Simulation summary

DFT-LDA run on PtNi3Zn4 (space group Pmmm), H_i (q = 0) defect, calculated in a cell of 32 atoms finished: electronic DOS in a window of about ±0.4 eV centered on the Fermi energy = 0.325 states/eV per atom
DFT (PBEsol) run on W4CoCuAl10 (space group Pmmm) finished: electronic DOS in a window of about ±0.4 eV centered on the Fermi energy = 0.357 states/eV per atom, spin polarization near EF = -42.27 %, polycrystalline shear modulus in the Voigt-Reuss-Hill approximation = 103.1 GPa, isotropic Young's modulus in the Voigt–Reuss–Hill (VRH) scheme = 256.2 GPa, maximum local spin moment = 1.452 μB, Poisson's ratio (Hill) = 0.243
r2SCAN meta-GGA run on MoN (space group P63/mmc), O substituting for N, 25% O finished: electronic DOS in a window of about ±0.4 eV centered on the Fermi energy = 0.552 states/eV per atom
HSE06 hybrid DFT run on Ti4GaSn (space group P-6m2) finished: electronic DOS in a window of about ±0.4 eV centered on the Fermi energy = 0.556 states/eV per atom
r2SCAN meta-GGA run on Ba3Pd2Zn4 (space group C2/m), Ni_Zn defect (next to 1 Pd and 2 Zn), substitution level 1/12 finished: electronic DOS in a window of about ±0.4 eV centered on the Fermi energy = 0.582 states/eV per atom
DFT (PBEsol) run on SrHf3N4 (space group P63/mmc), Sr_i (q = 0) defect, calculated in a cell of 48 atoms finished: electronic DOS in a window of about ±0.4 eV centered on the Fermi energy = 0.226 states/eV per atom
HSE06 hybrid DFT run on Mg2LaAg (space group F-43m) finished: electronic DOS in a window of about ±0.4 eV centered on the Fermi energy = 0.505 states/eV per atom
HSE06 hybrid DFT run on BaO2F (space group R3m), V_O (q = 0) defect (5-fold site), calculated in a cell of 32 atoms (remark: doubtful: the cells may be in different spin or electronic states, so their differences needn't come from the stated change) finished: electronic DOS in a window of about ±0.4 eV centered on the Fermi energy = 0.462 states/eV per atom
HSE06 hybrid DFT run on La2CoSi (space group R3m) finished: electronic DOS in a window of about ±0.4 eV centered on the Fermi energy = 0.778 states/eV per atom
DFT (PBEsol) run on IrNiSi4 (space group R-3m), Sb_Si defect (4-fold site), substitution level 1/16 finished: electronic DOS in a window of about ±0.4 eV centered on the Fermi energy = 0.267 states/eV per atom
DFT (PBEsol) run on In2S (space group R-3m), Tl substituting for In (3-fold site), 1 in 16 finished: electronic DOS in a window of about ±0.4 eV centered on the Fermi energy = 0.338 states/eV per atom
rMS-RPBEl run on Ir2AuZn4 (space group Cmmm), neutral Au vacancy, 28-atom cell finished: electronic DOS in a window of about ±0.4 eV centered on the Fermi energy = 0.322 states/eV per atom
DFT (PBEsol) run on UPt5 (space group F-43m), Au_Pt defect (6-fold site), doped with 20% gold finished: electronic DOS in a window of about ±0.4 eV centered on the Fermi energy = 1.533 states/eV per atom, spin polarization near EF = 66.78 %, total magnetization of the cell = 1.186 μB, maximum local spin moment = 1.306 μB
DFT (PBEsol) run on La2AgZn4Ge3 (space group P-4m2), neutral Zn vacancy (site 3 of 3), 30-atom cell finished: electronic DOS in a window of about ±0.4 eV centered on the Fermi energy = 0.373 states/eV per atom
DFT-LDA run on Y5Ge3 (space group P63/mcm), Cd_Ge defect, substitution level 1/12 finished: electronic DOS in a window of about ±0.4 eV centered on the Fermi energy = 0.736 states/eV per atom
DFT-LDA run on Np2SO (space group P4/mmm) finished: electronic DOS in a window of about ±0.4 eV centered on the Fermi energy = 2.545 states/eV per atom, spin polarization near EF = 74.02 %, maximum local spin moment = 3.207 μB
DFT (PBEsol) run on Zn2Cr3O8 (space group C2/m) finished: electronic DOS in a window of about ±0.4 eV centered on the Fermi energy = 0.492 states/eV per atom, spin polarization near EF = 99.99 %, maximum local spin moment = 1.861 μB
r2SCAN+rVV10 run on HfTe3 (space group P21/m), Sn substituting for Hf, 25% Sn finished: electronic DOS in a window of about ±0.4 eV centered on the Fermi energy = 0.440 states/eV per atom
r2SCAN+SOC run on Ti3Pt2Si3 (space group Cmcm), Ta_Ti defect (15-fold site), substitution level 1/18 finished: electronic DOS in a window of about ±0.4 eV centered on the Fermi energy = 0.536 states/eV per atom
DFT (PBEsol) run on Ta5Nb2C7 (space group R-3m), vanadium substitutional on Ta (site 2 of 3), doped with 20% vanadium finished: electronic DOS in a window of about ±0.4 eV centered on the Fermi energy = 0.360 states/eV per atom
PBEsol+SOC run on La2MnAuN (space group P4/mmm), Co_Mn defect, doped with 25% cobalt (remark: doubtful) finished: electronic DOS in a window of about ±0.4 eV centered on the Fermi energy = 0.882 states/eV per atom, total magnetization of the cell = 5.595 μB, maximum local spin moment = 2.848 μB, magnitude of the largest atomic orbital magnetic moment = 0.055 μB
r2SCAN+SOC run on ScCu2Al3 (space group P6/mmm) finished: electronic DOS in a window of about ±0.4 eV centered on the Fermi energy = 0.277 states/eV per atom
r2SCAN+SOC run on TaW3S5Se3 (space group Pm) finished: electronic DOS in a window of about ±0.4 eV centered on the Fermi energy = 0.202 states/eV per atom
HSE06 hybrid DFT run on Co2Al2Ge (space group P-3m1) finished: electronic DOS in a window of about ±0.4 eV centered on the Fermi energy = 0.451 states/eV per atom
mBEEF run on IrRh2Al8 (space group P1), neutral Al vacancy (site 6 of 8), 33-atom cell finished: electronic DOS in a window of about ±0.4 eV centered on the Fermi energy = 0.327 states/eV per atom
HSE06 hybrid DFT run on Zr5CSb3 (space group P63/mcm) finished: electronic DOS in a window of about ±0.4 eV centered on the Fermi energy = 0.464 states/eV per atom
r2SCAN+D4+SOC run on CaLa2Au6 (space group P6/mmm) finished: electronic DOS in a window of about ±0.4 eV centered on the Fermi energy = 0.584 states/eV per atom
HSE06 hybrid DFT run on Ca3Al2Si2 (space group C2/m), In_Al defect, substitution level 1/10 finished: electronic DOS in a window of about ±0.4 eV centered on the Fermi energy = 0.236 states/eV per atom
HSE06 hybrid DFT run on Ir4CuAlGa2 (space group Amm2) finished: electronic DOS in a window of about ±0.4 eV centered on the Fermi energy = 0.222 states/eV per atom, E_mix (ref. Ir4CuGa3 and Ir4CuAl3, both I4/mmm) = 3.060 meV atom⁻¹
DFT (PBEsol) run on NiRhF6 (space group R-3) (remark: doubtful: the moment doesn't fit the electron count, so bands are partly filled on this k-mesh) finished: electronic DOS in a window of about ±0.4 eV centered on the Fermi energy = 0.728 states/eV per atom, spin polarization near EF = -39.65 %, maximum local spin moment = 1.744 μB
DFT (PBEsol) run on Co3Ni3Si4 (space group Pmm2), Au substituting for Ni (next to 2 Co, 3 Ni and 6 Si), 1 in 12 finished: electronic DOS in a window of about ±0.4 eV centered on the Fermi energy = 0.774 states/eV per atom, spin polarization near EF = -4.75 %, total magnetization of the cell = 1.3 μB, maximum local spin moment = 0.373 μB
DFT (PBEsol) run on B2 Mo0.5W0.5 (space group Pm-3m), Pb_Mo defect, doped with 12.5% lead finished: electronic DOS in a window of about ±0.4 eV centered on the Fermi energy = 0.554 states/eV per atom